{"compound": "Pd2PtAuZn intermetallic", "space_group": "Cmcm", "method": "r²SCAN+SOC", "density of states within about 0.2 eV of the Fermi level [states/eV per atom]": 0.572}
{"compound": "AgCuPS4", "space_group": "I-4", "system": "+1.5% isotropic strain within the (001) plane", "method": "r²SCAN", "volume [Å³/atom]": 21.7}
{"compound": "Ni5GaP", "space_group": "P4/mmm", "system": "-0.8% biaxial strain in the (100) plane", "method": "r²SCAN+rVV10", "volume [Å³/atom]": 11.1}
{"compound": "TiPd2Ag4", "space_group": "C2/m", "system": "-0.5% uniaxial strain along [010]", "method": "r²SCAN", "volume [Å³/atom]": 16.3}
{"compound": "NaAlSiSe4", "space_group": "I-4", "method": "GGA-PBEsol", "remark": "without LO-TO splitting", "highest zone-center phonon [cm-1]": 429}
{"compound": "HfWS2Te2", "space_group": "P3m1", "method": "LDA", "density of states within about 0.2 eV of the Fermi level [states/eV per atom]": 0.271}
{"compound": "chromium platinum cobalt phosphide CrPt4CoP", "space_group": "P4/mmm", "method": "PET-OMat-S (machine-learned potential)", "volume [Å³/atom]": 14.7}
{"compound": "Sb4Ta2O11", "space_group": "P-1", "method": "M05", "calculated smallest direct gap [eV]": 4.653}
{"compound": "MgAlInSiO6", "space_group": "R3", "method": "r²SCAN+rVV10", "hole mass (harmonic mean over directions) [m_e]": 2.066}
{"compound": "Ba2InGaO5", "space_group": "Cm", "method": "SG4", "electron effective mass [m_e]": 0.32}
{"compound": "SnSi4C3Ge2", "space_group": "Imm2", "system": "+1% isotropic strain within the (100) plane", "method": "r²SCAN+rVV10", "longest distance from Si to its first shell of neighbours [Å]": 1.915, "strain normal to the (100) plane [%]": -0.361}
{"compound": "Zr6SnBi2 intermetallic", "space_group": "P-62m", "method": "PET-OMat-S (machine-learned potential)", "elastic constant C44 [GPa]": 44.78, "Poisson's ratio (Hill average)": 0.341, "longitudinal speed of sound in a polycrystal [km/s]": 4.172, "transverse speed of sound in a polycrystal [km/s]": 2.050, "elastic Debye temperature [K]": 238.1}
{"compound": "cubic quadruple perovskite CaMn7O12", "method": "WC", "remark": "not the ground state", "magnetic moment [μB/atom]": 1.33}
{"compound": "V2TeSe6", "space_group": "C2/m", "method": "rev-vdW-DF2", "magnetic moment [μB/atom]": 0.13}
{"compound": "CuC2N3 (copper(I) dicyanamide)", "space_group": "Cmcm", "method": "PET-MAD-S 1.6+D3(BJ) (machine-learned potential)", "lowest optical phonon at the zone centre (negative if imaginary) [cm⁻¹]": 22.94}
{"compound": "hafnium scandium phosphide Hf3ScP4", "space_group": "P3m1", "method": "LDA", "density of states within about 0.2 eV of the Fermi level [states/eV per atom]": 0.329}